Simulation summary

With one-shot HSE06 on r2SCAN+rVV10 orbitals and geometries, we obtain for a free-standing β-Ga2O3 (100) slab (C2/m phase) with 6 cation layers (2×1 slab supercell, top and bottom each binding 2 H2O per 35 Å² cell, (hkl) in the 12.2 × 3.0 × 5.8 Å setting) (remark: not checked against measurements) an energy relative to the bulk β (C2/m) phase and free H2O at 0 K of 10.3 meV per cation.